Calculated properties

Within RPBE on rescaled rev-vdW-DF2 geometries, fluorine ingress at the (111) face of copper (2.0 F atoms/nm², from its most stable site on the surface to that up to 2.15 Å deep) (remark: not checked against measurements) is found to have a zero-point-exclusive overall barrier height of 2.68 eV.